Computed values

According to DFT-LDA, CoRhAs2 (space group Pmn21) has an electronic density of states near the Fermi level (within about 0.2 eV) of 0.624 states/eV per atom. At the LDA (VWN) level, Hf1 Mg1 Pt1 Zn1 (space group P4_2/mmc) (under biaxial strain of +1.2% in the (001) plane) shows an electronic density of states near the Fermi level (within about 0.2 eV) of 0.469 states/eV per atom.